Simulation summary

The Pb_Ti defect in TiSi2 in No. 153 (1 in 9) was studied in HSE, where its density of states within about 0.4 eV of the Fermi level equals 0.292 states/eV per atom.
Ge7Si5C2 in R3m was studied in GGA-PBEsol, where its density of states within about 0.4 eV of the Fermi level equals 0.121 states/eV per atom.
Within HSE, the Nb_V defect (8-fold site) in V7Sn in No. 139 (1 in 28) is found to have a density of states within about 0.4 eV of the Fermi level of 0.767 states/eV per atom.
The In_Bi defect in La4Bi2AsN2 in No. 12 (1 in 6) was studied in HSE, where its density of states within about 0.4 eV of the Fermi level equals 0.166 states/eV per atom.
In2AlGaNAs3 in No. 39 was studied in r²SCAN, where its density of states within about 0.4 eV of the Fermi level equals 0.046 states/eV per atom and its energy of mixing from In2Al2NAs3 and In2Ga2NAs3 in the Pmm2 structure equals 1.194 meV/atom.
Within mTASK, MnFe2Ni3 in P4/mmm is found to have a density of states within about 0.4 eV of the Fermi level of 0.521 states/eV per atom, a spin polarisation near the Fermi level of -54.46 % and a largest spin moment on one atom of 3.776 μB.
The V_Cu^{×} defect in YPt2Cu in No. 123 (32-atom cell) was studied in GGA-PBEsol, where its density of states within about 0.4 eV of the Fermi level equals 0.194 states/eV per atom.
The V_La^{×} defect (14-fold site) in La5Al2Sn in No. 140 (32-atom cell) was studied in r²SCAN, where its density of states within about 0.4 eV of the Fermi level equals 0.998 states/eV per atom.
Within GGA-PBEsol, the Mn_Ni defect in PtNiCu2 in No. 139 (1 in 8) is found to have a density of states within about 0.4 eV of the Fermi level of 1.161 states/eV per atom, a spin polarisation near the Fermi level of -4.33 %, a net spin moment of the cell of 5.079 μB and a largest spin moment on one atom of 3.591 μB.
The V_La^{×} defect (20-fold site) in Mg2La3Al7 in No. 166 (48-atom cell) was studied in HSE, where its density of states within about 0.4 eV of the Fermi level equals 0.297 states/eV per atom.
The Mg_Ni^{×} defect in MgRh2Ni in No. 119 (32-atom cell) was studied in HSE, where its density of states within about 0.4 eV of the Fermi level equals 0.563 states/eV per atom.
WMn4Al in F-43m was studied in MS-PBEl, where its density of states within about 0.4 eV of the Fermi level equals 0.877 states/eV per atom, its spin polarisation near the Fermi level equals 32.79 % and its largest spin moment on one atom equals 1.034 μB.
The V_Zr^{×} defect (site 1 of 2) in Hf3Zr2CN4 in No. 160 (30-atom cell) was studied in optB88-vdW, where its density of states within about 0.4 eV of the Fermi level equals 0.241 states/eV per atom.
Within WC, Au7Cu2 in P-31m is found to have a density of states within about 0.4 eV of the Fermi level of 0.243 states/eV per atom.
Co3NiSi2 in No. 31 was studied in r²SCAN, where its density of states within about 0.4 eV of the Fermi level equals 0.467 states/eV per atom, its spin polarisation near the Fermi level equals -22.05 % and its largest spin moment on one atom equals 1.090 μB.
ordered Hf1.5Zr1.5Ir2Cu in No. 12 was studied in SCAN+rVV10, where its density of states within about 0.4 eV of the Fermi level equals 0.574 states/eV per atom.
The Pt_Ni^{×} defect in Fe2Co2PtNi in No. 156 (36-atom cell) was studied in HSE, where its density of states within about 0.4 eV of the Fermi level equals 0.336 states/eV per atom, its spin polarisation near the Fermi level equals -32.73 %, its net spin moment of the cell equals 67.59 μB and its largest spin moment on one atom equals 3.404 μB.
Ca3Ni2Zn2Sb4 in No. 164 was studied in DFT-LDA, where its density of states within about 0.4 eV of the Fermi level equals 0.548 states/eV per atom.
Within HSE, the V_S^{×} defect (next to 3 Mn) in TaMn2S6 in No. 12 (27-atom cell) is found to have a density of states within about 0.4 eV of the Fermi level of 0.168 states/eV per atom, a spin polarisation near the Fermi level of 35.16 %, a net spin moment of the cell of 21.52 μB and a largest spin moment on one atom of 3.797 μB.
The S_Se defect (site 2 of 2) in Sc4BiAsSe2 in No. 10 (1 in 8) was studied in r2SCAN+SOC, where its density of states within about 0.4 eV of the Fermi level equals 0.438 states/eV per atom.
The V_Ag^{×} defect in SrLaAg2Ge2 in No. 164 (24-atom cell) was studied in r²SCAN, where its density of states within about 0.4 eV of the Fermi level equals 0.611 states/eV per atom.
Within HSE, the Ag_In defect in ZnIn2 in No. 225 (1 in 16) (remark: doubtful) is found to have a density of states within about 0.4 eV of the Fermi level of 0.334 states/eV per atom.
Within WC, the Cd_Zn defect in Mg5AgZn2 in No. 140 (25% Cd) is found to have a density of states within about 0.4 eV of the Fermi level of 0.326 states/eV per atom.
Within DFT-LDA, SrCu in C2/m is found to have a density of states within about 0.4 eV of the Fermi level of 0.601 states/eV per atom.